GGA-PBEsol predicts that Zn-Si co-doped wurtzite AlN with 25% Zn and 25% Si on the cation sites (zero stress, single Al24Zn12Si12N48 SQS, homogeneous polarization switching via the nonpolar h-BN-like phase) (remark: not checked against measurements) has a polarization reversal barrier of 349.6 meV per formula unit, a reaction energy of polarization switching, E_final − E_initial, without dopant rearrangement of 9.6 meV per formula unit and a c-axis spontaneous polarization, half the polarization change on switching of 139.1 μC/cm2. r²SCAN predicts that polar orthorhombic (Pca21) HfO2 with V on 3.12% of the cation sites and N on 1.56% of the anion sites (unstressed, one Hf31VO63N SQS, uniform polarization inversion, SA-type oxygen displacement across the cation planes, Pbcm structure on the path) (remark: not checked against measurements) has a polarization reversal barrier of 174.5 meV per formula unit, a reaction energy of polarization switching, E_final − E_initial, without dopant rearrangement of 0.1 meV per formula unit and a c-axis spontaneous polarization, half the polarization change on switching of 71.5 μC/cm2. r2SCAN+rVV10 predicts that ZrO2:Si (polar orthorhombic, Pca2_1) with Si on 3.12% of cation sites and 1.56% of O sites vacant, the vacancies uncompensated (zero stress, one Zr31SiO63 SQS supercell, coherent switching path through the t-phase) (remark: not checked against measurements) has a polarization reversal barrier of 22.8 meV per formula unit, a reaction energy of polarization switching, E_final − E_initial, without dopant rearrangement of 13.2 meV per formula unit and a c-axis spontaneous polarization, half the polarization change on switching of 49.6 μC/cm2. HSE06 on r2SCAN+rVV10 geometries gives charge-compensated Gd/Ce co-doped polar orthorhombic HfO2 (Pca2_1) with Gd on 6.25% and Ce on 3.12% of cation sites and vacancies on 1.56% of O sites (no applied stress, Hf29Gd2CeO63 quasirandom supercell (one configuration), homogeneous reversal via polar-spacer layer interchange) (remark: not checked against measurements; may be too low, as this method's own top may lie elsewhere; another path to the same state is lower) a polarization reversal barrier of 50.4 meV per formula unit. GGA-PBEsol predicts that Ca-Ta co-doped wurtzite AlN with 25% Ca and 12.5% Ta on the cation sites (zero stress, single Al30Ca12Ta6N48 SQS, lowest-energy unconstrained switching path found, 48 f.u. reversed) (remark: not checked against measurements) has a polarization reversal barrier of 50.3 meV per formula unit. HSE06 on r2SCAN+rVV10 geometries predicts that P6_3mc AlN ((0001) film, εxx = εyy = +3%, lowest unconstrained switching pathway found, 48 f.u. switched) (remark: not checked against measurements) has a polarization reversal barrier of 79.1 meV per formula unit. HSE06 on r2SCAN+rVV10 geometries predicts that zinc-doped Hf0.5Zr0.5O2 in the polar Pca2_1 phase, Zn on 6.25% of cation sites with compensating V_O on 3.12% of O sites (unstressed, one Hf15Zr15Zn2O62 SQS, uniform polarization inversion, SA-type oxygen displacement across the cation planes, Pbcm structure on the path) (remark: not checked against measurements) has a polarization reversal barrier of 184.1 meV per formula unit. HSE06 on r2SCAN+rVV10 geometries predicts that Y,Ta-codoped polar orthorhombic ZrO2 (Pca2₁) with 12.5% Y and 12.5% Ta on the cation sites (zero stress, single Zr24Y4Ta4O64 SQS, lowest-energy unconstrained switching path found, 32 f.u. reversed) (remark: not checked against measurements) has a polarization reversal barrier of 14.3 meV per formula unit. r²SCAN predicts that polar orthorhombic (Pca21) HfO2 with V on 6.25% of the cation sites and N on 3.12% of the anion sites (zero stress, one Hf30V2O62N2 SQS supercell, coherent switching path through the t-phase) (remark: not checked against measurements) has a polarization reversal barrier of 72.9 meV per formula unit, a reaction energy of polarization switching, E_final − E_initial, without dopant rearrangement of 9.8 meV per formula unit and a c-axis spontaneous polarization, half the polarization change on switching of 47.4 μC/cm2. HSE06 on r2SCAN+rVV10 geometries predicts that polar orthorhombic (Pca21) HfO2 with uncompensated vacancies on 1.56% of the O sites (stress-free, Hf32O63 cell, uniform polarization reversal through the tetragonal structure) (remark: not checked against measurements) has a polarization reversal barrier of 77.2 meV per formula unit. DFT-LDA predicts that wurtzite-type AlN with gadolinium substituted on 16.7% of the cation sites (biaxially strained (0%) (0001) film, single Al40Gd8N48 SQS, coherent polarization reversal through the layered hexagonal phase) (remark: not checked against measurements) has a polarization reversal barrier of 399.2 meV per formula unit and a reaction energy of polarization switching, E_final − E_initial, without dopant rearrangement of 6.8 meV per formula unit. r2SCAN+rVV10 predicts that gadolinium-doped Hf0.5Zr0.5O2 in the polar Pca2_1 phase, Gd on 6.25% of cation sites with compensating V_O on 1.56% of O sites (Hf15Zr15Gd2O63 SQS (one configuration), (001) film strained biaxially by -3%, collective polarization reversal with role reversal of polar and spacer layers) (remark: not checked against measurements) has a polarization reversal barrier of 56.4 meV per formula unit, a reaction energy of polarization switching, E_final − E_initial, without dopant rearrangement of 28.8 meV per formula unit and a c-axis spontaneous polarization, half the polarization change on switching of 58.4 μC/cm2. DFT-LDA gives charge-compensated Gd/Ce co-doped polar orthorhombic ZrO2 (Pca2_1) with Gd on 6.25% and Ce on 3.12% of cation sites and vacancies on 1.56% of O sites (zero stress, single Zr29Gd2CeO63 SQS, lowest-energy unconstrained switching path found, 32 f.u. reversed) (remark: not checked against measurements) a polarization reversal barrier of 25.7 meV per formula unit. HSE06 on r2SCAN+rVV10 geometries predicts that wurtzite Ga0.75Sc0.25N with In on 2.08% of the cation sites (stress-free, one quasi-random Ga35Sc12InN48 cell, uniform polarization reversal through the layered hexagonal structure) (remark: not checked against measurements) has a polarization reversal barrier of 276.5 meV per formula unit. r²SCAN predicts that wurtzite AlN co-doped with Zn on 2.08% of cation sites and O on 2.08% of anion sites (zero stress, single Al47ZnN47O SQS, homogeneous polarization switching via the nonpolar h-BN-like phase) (remark: not checked against measurements) has a polarization reversal barrier of 234.6 meV per formula unit and a reaction energy of polarization switching, E_final − E_initial, without dopant rearrangement of 0.0 meV per formula unit. r2SCAN+rVV10 gives wurtzite-type AlN with boron substituted on 16.7% of the cation sites (zero stress, single Al40B8N48 SQS, lowest-energy unconstrained switching path found, 48 f.u. reversed) (remark: not checked against measurements) a polarization reversal barrier of 81.3 meV per formula unit. r²SCAN predicts that wurtzite-type Ga0.75Sc0.25N with lutetium substituted on 16.7% of the cation sites (zero stress, single Ga28Sc12Lu8N48 SQS, homogeneous polarization switching via the nonpolar h-BN-like phase) (remark: not checked against measurements) has a polarization reversal barrier of 165.1 meV per formula unit, a reaction energy of polarization switching, E_final − E_initial, without dopant rearrangement of -1.2 meV per formula unit and a c-axis spontaneous polarization, half the polarization change on switching of 107.1 μC/cm2. DFT-LDA predicts that calcium-doped ZrO2 in the polar Pca2_1 phase, Ca on 3.12% of cation sites with compensating V_O on 1.56% of O sites (biaxially strained (-2%) (001) film, single Zr31CaO63 SQS, coherent polarization reversal, O-crossing path through Pbcm (cation planes traversed)) (remark: not checked against measurements) has a polarization reversal barrier of 121.1 meV per formula unit, a reaction energy of polarization switching, E_final − E_initial, without dopant rearrangement of -0.1 meV per formula unit and a c-axis spontaneous polarization, half the polarization change on switching of 65.6 μC/cm2. r²SCAN gives polar orthorhombic Hf0.5Zr0.5O2 (space group 29) with a cation-site Si fraction of 6.25% (Hf15Zr15Si2O64 SQS (one configuration), (001) film strained biaxially by -2%, collective polarization reversal with role reversal of polar and spacer layers) (remark: not checked against measurements) a polarization reversal barrier of 27.2 meV per formula unit, a reaction energy of polarization switching, E_final − E_initial, without dopant rearrangement of -5.8 meV per formula unit and a c-axis spontaneous polarization, half the polarization change on switching of 45.6 μC/cm2. DFT-LDA gives Ca-Ti co-doped wurtzite GaN with 4.17% Ca and 4.17% Ti on the cation sites (zero stress, single Ga44Ca2Ti2N48 SQS, lowest-energy unconstrained switching path found, 48 f.u. reversed) (remark: not checked against measurements) a polarization reversal barrier of 107.8 meV per formula unit. r2SCAN+rVV10 gives wurtzite-type ZnO with cadmium substituted on 4.17% of the cation sites (zero stress, single Zn46Cd2O48 SQS, homogeneous polarization switching via the nonpolar h-BN-like phase) (remark: not checked against measurements) a polarization reversal barrier of 106.9 meV per formula unit, a reaction energy of polarization switching, E_final − E_initial, without dopant rearrangement of 0.0 meV per formula unit and a c-axis spontaneous polarization, half the polarization change on switching of 84.5 μC/cm2. HSE06 on r2SCAN+rVV10 geometries predicts that Mg-Si co-doped wurtzite GaN with 25% Mg and 25% Si on the cation sites (zero stress, single Ga24Mg12Si12N48 SQS, lowest-energy unconstrained switching path found, 48 f.u. reversed) (remark: not checked against measurements) has a polarization reversal barrier of 104.1 meV per formula unit. r2SCAN+rVV10 gives wurtzite-type AlN with chromium substituted on 25% of the cation sites (zero stress, single Al36Cr12N48 SQS, lowest-energy unconstrained switching path found, 48 f.u. reversed) (remark: not checked against measurements; a structure has almost no gap, so the k-mesh may be too coarse; an electronic state is unsure) a polarization reversal barrier of 83.8 meV per formula unit. GGA-PBEsol gives polar orthorhombic Hf0.5Zr0.5O2 (space group 29) with a cation-site Ti fraction of 6.25% (biaxially strained (-3%) (111) film, single Hf15Zr15Ti2O64 SQS, coherent polarization reversal, O-crossing path through Pbcm (cation planes traversed)) (remark: not checked against measurements) a polarization reversal barrier of 107.3 meV per formula unit, a reaction energy of polarization switching, E_final − E_initial, without dopant rearrangement of -3.5 meV per formula unit and a c-axis spontaneous polarization, half the polarization change on switching of 64.9 μC/cm2. GGA-PBEsol predicts that polar orthorhombic (Pca21) Hf0.5Zr0.5O2 with La on 3.12% of the cation sites, Y on 3.12% of the cation sites and compensating vacancies on 1.56% of the O sites (stress-free, one quasi-random Hf15Zr15LaYO63 cell, uniform polarization reversal through the tetragonal structure) (remark: not checked against measurements) has a polarization reversal barrier of 51.1 meV per formula unit, a reaction energy of polarization switching, E_final − E_initial, without dopant rearrangement of 26.7 meV per formula unit and a c-axis spontaneous polarization, half the polarization change on switching of 48.5 μC/cm2. DFT-LDA predicts that polar orthorhombic (Pca21) HfO2 with Al on 12.5% of the cation sites and F on 6.25% of the anion sites (zero stress, single Hf28Al4O60F4 SQS, lowest-energy unconstrained switching path found, 32 f.u. reversed) (remark: not checked against measurements; a more distorted form of the stress-free polar phase is lower) has a polarization reversal barrier of 38.6 meV per formula unit. r2SCAN+rVV10 gives polar orthorhombic (Pca21) HfO2 with Ca on 3.12% of the cation sites and compensating vacancies on 1.56% of the O sites ((111) film at -1% biaxial strain, one quasi-random Hf31CaO63 cell, uniform polarization reversal through the tetragonal structure) (remark: not checked against measurements) a polarization reversal barrier of 69.9 meV per formula unit, a reaction energy of polarization switching, E_final − E_initial, without dopant rearrangement of 20.6 meV per formula unit, a c-axis spontaneous polarization, half the polarization change on switching of 51.3 μC/cm2 and an out-of-plane Ps of 30.2 μC/cm2. GGA-PBEsol predicts that polar orthorhombic (Pca21) Hf0.5Zr0.5O2 with V on 12.5% of the cation sites and N on 6.25% of the anion sites (zero stress, one Hf14Zr14V4O60N4 SQS supercell, coherent switching path through the t-phase) (remark: not checked against measurements; the tetragonal structure is distorted) has a polarization reversal barrier of 65.7 meV per formula unit, a reaction energy of polarization switching, E_final − E_initial, without dopant rearrangement of 30.5 meV per formula unit and a c-axis spontaneous polarization, half the polarization change on switching of 38.6 μC/cm2. DFT-LDA gives Gd,Ta-codoped polar orthorhombic Hf0.5Zr0.5O2 (Pca2₁) with 12.5% Gd and 12.5% Ta on the cation sites (zero stress, one Hf12Zr12Gd4Ta4O64 SQS supercell, coherent switching path through the t-phase) (remark: not checked against measurements) a polarization reversal barrier of 37.2 meV per formula unit, a reaction energy of polarization switching, E_final − E_initial, without dopant rearrangement of -4.1 meV per formula unit and a c-axis spontaneous polarization, half the polarization change on switching of 55.4 μC/cm2. DFT-LDA gives wurtzite GaN with Zn on 8.33% of the cation sites and Hf on 8.33% of the cation sites (stress-free, one quasi-random Ga40Zn4Hf4N48 cell, lowest unconstrained path found for polarization reversal in 48 formula units) (remark: not checked against measurements) a polarization reversal barrier of 102.7 meV per formula unit. r²SCAN gives charge-compensated Al/Ce co-doped polar orthorhombic HfO2 (Pca2_1) with Al on 6.25% and Ce on 3.12% of cation sites and vacancies on 1.56% of O sites (no applied stress, Hf29Al2CeO63 quasirandom supercell (one configuration), homogeneous reversal via polar-spacer layer interchange) (remark: not checked against measurements; another path to the same state is lower) a polarization reversal barrier of 54.4 meV per formula unit. GGA-PBEsol gives polar orthorhombic (Pca21) Hf0.5Zr0.5O2 with Sc on 6.25% of the cation sites and F on 3.12% of the anion sites (stress-free, one quasi-random Hf15Zr15Sc2O62F2 cell, uniform polarization reversal with oxygen crossing the cation planes, through Pbcm) (remark: not checked against measurements) a polarization reversal barrier of 143.1 meV per formula unit, a reaction energy of polarization switching, E_final − E_initial, without dopant rearrangement of 1.0 meV per formula unit and a c-axis spontaneous polarization, half the polarization change on switching of 65.3 μC/cm2.